Calculated properties

hydroxylated α-cristobalite SiO₂(101) (single silanols, 4.9 OH/nm²), reaction O-SiMe(NMe2)2* + H2O → O-SiMe(NMe2)(OH)* + HNMe2 (co-reactant's ligand exchange; following O-H* + SiMe(NMe2)3 → O-SiMe(NMe2)2* + HNMe2; the grafted Si is bonded to one O of the surface), 1.63 nm² cell
functional: HSE06-D3(BJ)//r2SCAN+rVV10 with a CCSD(T) cluster correction
remark: not checked against measurements; includes a rearrangement after desorption; the by-product is still bonded
volatile by-product desorption energy: -0.37 eV

amorphous Si₃N₄ substrate covered with NH₂ at 4.3 per nm² and NH at 4.3 per nm², etch step (*N)Si(OH)3 + H2O(g) → *NH + Si(OH)4(g) (H2O breaking the last Si-N back bond, with a neighbouring group of the surface as the proton's relay; once the site has reacted with 2 H2O), at the Si that starts bonded to O at 1.63, O at 1.64, O at 1.64 and N at 1.71 Å, whose 1.71 Å bond breaks, 1.16 nm² cell
functional: RPBE//r2SCAN+rVV10
remark: not checked against measurements; a better way to the gas may need less; its edge-sharing tetrahedra may be unusually reactive; one patch of a glass that a learned potential made; one site of one small amorphous model; the surface is metastable, as it has a lower form
desorption energy E_des of the volatile product: 0.38 eV